{"formula": "wurtzite AlN", "case": "Al self-interstitial (Al_i), charge +3, Cs symmetry, atom: the defect's Al, with 5 N and 5 Al as neighbours", "xc": "r2SCAN meta-GGA", "Einstein wavenumber ν̃_E in the stiffest direction with the remaining atoms held fixed [cm⁻¹]": 524, "second-highest vibrational wavenumber from the single-atom partial Hessian (all other atoms frozen) [cm⁻¹]": 416, "single-atom vibrational frequency in the softest direction with all other atoms frozen [cm⁻¹]": 401}
{"formula": "Ru(CO)4* → Ru(CO)3* + CO* on Ru(0001) precovered with 9.8 H atoms/nm²", "case": "1.02 nm² cell", "xc": "RPBE//rev-vdW-DF2", "Ea,app (from the gas-phase reactant) [eV]": -1.69}
{"formula": "polar Pca2_1 ZrO2(001) slab between the Ti faces of two TiN(111) electrodes shorted together", "case": "8 cation planes thick, rock-salt TiN strained to fit the film, abrupt single-domain model, polarization counted from cubic fluorite, with 1 O added for each outermost cation at its top interface, polarized toward the top interface, planes counted from the interface that the polarization points away from", "xc": "r2SCAN+rVV10", "remark": "not checked against measurements", "mean Bader charge per cation in cation plane 7 [e]": 2.64, "mean Bader charge per cation in cation plane 8 [e]": 2.49}
{"formula": "Sn at the Rh/β-Si3N4 coincidence phase boundary, (111) plane of Rh against (0001) plane of β-Si3N4", "case": "one solute atom per 1.56 nm², matched at 25:3 surface cells, rotated by 30°, Si3N4 strained by 2% and 2%", "xc": "r2SCAN meta-GGA", "remark": "not checked against measurements; an idealized interface, with no sites tried inside the Si3N4; the host has moments that may be an artifact; the fracture surfaces are metastable; includes a transfer of charge that parted faces wouldn't have", "ΔE_seg (free surface) for a solute moving from a bulk Rh substitutional site onto the Si3N4 fracture surface, negative if bound [eV]": 0.31}
{"formula": "non-crystalline In–Ga–Zn oxide with [In]:[Ga]:[Zn] = 4:1:1", "case": "O atom (bonded to 1 In, 1 Ga and 2 Zn; 2.53 Å from the defect) at interstitial H (charge -1; as H on metal; nearest metals Ga at 1.6 Å, Zn at 1.8 Å, In at 2.5 Å, Zn at 2.7 Å and Ga at 3.1 Å)", "xc": "HSE06 on r2SCAN geometries", "remark": "such values missed their lab check; a learned potential made the glass; usually not the lowest form at this charge; includes a lasting rearrangement of the glass", "nuclear quadrupole coupling constant C_Q of ¹⁷O [MHz]": -3.71}
{"formula": "diamond-cubic Ge", "sg": "Fd-3m", "case": "substitutional Pt dopant (Pt_Ge), at the measured lattice, charge +1, spin 1/2, about C3v symmetry, nucleus: Ge with 4 Ge at 2.44 to 2.46 Å, 4.05 Å from the atom with the most spin, mean of 3 alike", "xc": "PBEsol on HSE06 geometries", "remark": "sensitive to the k-mesh", "integrated spin magnetization in the atom's Voronoi volume [electrons]": 0.034}
{"formula": "orthorhombic HfO2", "sg": "Pca2_1", "case": "Ti incorporated on the Hf sublattice complexed with Zr incorporated on the Hf sublattice (Ti_Hf–Zr_Hf), charge +1, spin 1/2, about C1 symmetry, nucleus: Ti with 7 O at 1.88 to 2.27 Å, part of the defect, 2.15 Å from the atom with the most spin", "xc": "HSE06 hybrid DFT", "remark": "transition-metal guests' couplings missed their lab check; a lower, rearranged state exists; the electron may be partly the host's own; the orbital term is left out, and may be large", "⁴⁷Ti anisotropic hyperfine coupling b (A∥ = a + 2b) [MHz]": -0.26}
{"formula": "non-crystalline In–Ga–Zn oxide with [In]:[Ga]:[Zn] = 1:4:1", "case": "mean spectrum of 8 random O atoms, defect-free, quenched sample 5, 1 eV broadening, energy scale calibrated to ZnO's measured peak", "xc": "r2SCAN with a full core hole", "remark": "not checked against measurements; a learned potential made the glass", "height of the only peak in the O K-edge absorption cross-section [Mb]": 1.00}
{"formula": "beta-Si3N4", "case": "Al incorporated on the Si sublattice complexed with antisite Si on the N sublattice (Al_Si–Si_N), on the N site with 3 Si neighbours at a mean 1.73 Å, net spin 1 μB at charge +1 and 0 μB at charge 0", "xc": "r2SCAN meta-GGA", "remark": "one charge is never the lowest (negative U); the pair isn't bound at some charges; such values missed their lab check", "free-to-bound emission linewidth at 0 K (electron capture in charge state +1) [eV]": 0.60}
{"formula": "C dangling bond (backed by three C, a C on a Si site of the top layer) with Sb in place of the C near the interface of SiO2 on the polar faces of 4H-SiC (model 4)", "case": "1.1 Å into the 4H-SiC from interface 1, the Si face, (0001), of 4H-SiC against SiO2", "xc": "HSE06 hybrid DFT", "remark": "one site in one model", "net spin moment, q = +1 [μB]": 1, "closest-neighbor bond length of the Sb atom, to C, charge state +1 [Å]": 2.093, "IAO charge of the Sb atom, charge state +1 [e]": 1.24, "max. Hirshfeld spin per atom (Sb, q = +1) [μB]": 0.50}
{"formula": "non-crystalline In–Ga–Zn oxide with [In]:[Ga]:[Zn] = 10:1:1", "case": "In atom (bonded to 5 O at 2.02 to 2.15 Å), defect-free, quenched sample 7", "xc": "r2SCAN with semicore states", "remark": "such values missed their lab check, which had only other elements; a learned potential made the glass", "nuclear quadrupole interaction constant C_Q(¹¹⁵In) [MHz]": 284}
{"formula": "α-cristobalite SiO2(101) surface with 4.9 single silanol groups per nm²", "case": "band of the symmetric C-H stretch of CH3 bonded to Si (3 modes per cell) at the reacting site before the step O-SiMe3* + AlMe2(OiPr) → O-AlMe(OiPr)* + SiMe4 (earlier: SiMe3(NMe2) binds at O-H and loses NMe2 as HNMe2), 1.6 nm² cell", "xc": "DFT (PBEsol)", "remark": "not checked against measurements", "out-of-plane IR intensity per cell [km/mol]": 1.6}